Calculated properties

Formula & Symmetry & System & Theory & Remark & Result \\
\hline
bare Ru(0001) versus methylated amorphous SiO2 (a model of SiOCH), with 2.8 Si-CH3 and 1.4 OH per nm² & - & initial uptake of (ethylcyclopentadienyl)(pyrrolyl)ruthenium after the inhibitor acetylacetone (enol) (100 Pa; a layer with a one-molecule gap in each cell wherever it stays), precursor at 10 Pa & transition-state theory on r2SCAN+rVV10 (no better than guessing on published processes) & this method missed its lab check on sticking probabilities; first steps on ideal surfaces, not a film's selectivity; one patch of a glass that a learned potential made; the limits are for a further step that takes 1 s or no time; the slab may have a lower form; this approach missed its lab check on selectivity; uptake on Ru(0001) is rough & lower bound on log10 of the ratio of uptake rates, Ru(0001) to SiOCH, at 150 °C 12.4; lower bound on log10 of the ratio of uptake rates, Ru(0001) to SiOCH, at 250 °C 6.8; lower bound on log10 of the ratio of uptake rates, Ru(0001) to SiOCH, at 350 °C 3.1; upper limit of the log10 uptake-rate ratio Ru(0001)/SiOCH at 150 °C 13.9; upper limit of the log10 uptake-rate ratio Ru(0001)/SiOCH at 250 °C 11.4; upper limit of the log10 uptake-rate ratio Ru(0001)/SiOCH at 350 °C 9.6 \\
P42/mnm SnO$_{2}$ containing 5.7×10²⁰ Nb atoms/cm³ in place of 2.08% of the Sn atoms & - & regularly spaced neutral dopants, constrained to the pristine r2SCAN cell, no SO coupling & TASK on r2SCAN geometries & not checked against measurements; dopant states pin the Fermi level, so the carrier count is an estimate & host-core-aligned shift of the valence band maximum (VBM) with doping -0.019 eV; spectral weight P$_{Km}$(k) of the valence band edge state 99 %; Nb contribution to the valence band maximum 0.0 %; conduction-band shift ΔE$_{c}$ relative to the undoped crystal, aligned at the host cores 0.044 eV; unfolded spectral weight of the conduction band minimum 97 %; Nb character at the bottom of the conduction band 0.5 % \\
Si(nPr)Cl3 adsorbed on amorphous SiO2 with 4.1 F per nm² & - & coverage 0.69 per nm², intact & r2SCAN+rVV10 & one small patch, and a learned potential made the glass; the surface is metastable, as it has a lower form & shortest nonbonded Cl···Si distance between adsorbate Cl and surface Si 3.61 Å \\
regular Si-O bond near the interface of SiO2 on Si(001) & - & 0.7 Å into the amorphous SiO2 from interface 1, total charge 0, reaction: among the atoms of Si-O + H2, a step that breaks H-H and forms Si-H and O-H & HSE & one path at one site in one model; a more direct path may be much lower; not checked against measurements & forward energy barrier 2.21 eV; reverse energy barrier 0.63 eV \\
amorphous Si3N4 & - & reaction Si-N + NH3 → Si-NH2 + H-N of one molecule with one Si-N bond, at one 1.74 Å bond picked as typical, with the attacked Si bonded to 4 N, and the leaving N to 3 Si at angles of 109° and 130° to the bond & PBE0-D3(BJ) on r2SCAN+rVV10 geometries & not checked against measurements; a learned potential made the glass; other bonds change too & energy of the pre-reaction complex relative to the gas-phase molecule and the bare glass 1.05 eV \\
reaction CH$_{3}$NCH$_{2}$O* + O* → CH$_{3}$NCHO* + OH* on the Cu(111) surface & - & - & RPBE//rev-vdW-DF2 & not checked against measurements & reaction energy relative to isolated adsorbed species, without coadsorbate interactions -1.55 eV \\
the gas-phase dissociative electron attachment e⁻ + SnMe3(NSi2H6) → SnMe3 + NSi2H6⁻ & - & - & B2GP-PLYP-D3(BJ)//ωB97X-D3(BJ) & not checked against measurements & thermochemical onset at 0 K 0.95 eV \\
AlLi$_{2}$Pd & F$\bar{4}$3m & at the r2SCAN equilibrium geometry & LAK + Boltzmann transport with a constant mean free path & not checked against measurements & three-axis-averaged transverse orbital Δρ/ρ(0) at Bℓ = 100 T nm (ℓ the mean free path) 0.45 %; three-axis-averaged transverse orbital Δρ/ρ(0) at Bℓ = 1000 T nm (ℓ the mean free path) 18 %; longitudinal orbital magnetoresistance Δρ/ρ at Bℓ = 100 T nm, averaged over three axes 0.17 %; longitudinal orbital magnetoresistance Δρ/ρ at Bℓ = 1000 T nm, averaged over three axes 6.0 % \\